Calculated properties

| crystal | space group | system | theory | remark | result |
|---|---|---|---|---|---|
| alpha-Al2O3 | R-3c | manganese replacing aluminum, charge +1, spin 3/2, about C3 symmetry, nucleus: Al with 6 O at 1.85 to 1.97 Å, 3.49 Å from the atom with the most spin, mean of 3 alike | DD-PBE0 on HSE06 geometries | the sign means little, as η is near 1 | aluminum-27 nuclear quadrupole coupling eQV_zz/h 2.42 MHz |
| wurtzite AlN | - | hydrogen–calcium defect pair (H_{i}–Ca_{Al}), charge +1, spin 1/2, about C1 symmetry, nucleus: Al with 4 N at 1.85 to 1.91 Å, 1.91 Å from the atom with the most spin | HSE06 | - | aluminum-27 nuclear quadrupole coupling eQV_zz/h 6.48 MHz; η 0.72; ∫(ρ↑ − ρ↓) dV over the atom's Voronoi cell -0.004 electrons; net s-electron spin within the atom's projector augmented-wave sphere -0.003 electrons; PAW-sphere p spin population of the atom -0.006 electrons; atomic d spin population ρd (PAW sphere) 0.003 electrons |